Calculated properties

Crystal & Symmetry & Theory & Remark & Energy relative to the C2 order [meV/atom] \\
\hline
Cd$_2$Mg$_2$TeSe$_3$ & Fmm2, #42 & revM06 & doubtful: it includes the strain energy of another functional's geometry & 1.247 \\